We ran r2SCAN meta-GGA on a H–Y defect pair (H_i–Y_Zr) in ordered Hf0.5Zr0.5O2 (Pc) (polar orthorhombic phase, Hf and Zr in alternate (001) planes, charge 0, C1 symmetry, local vibrational mode: the highest of 3, mainly a stretch of O-H) and found that its KE(defect H)/KE(mode) is 0.94 and its modal KE fraction (O neighbour, 0.97 Å from defect H) is 0.06.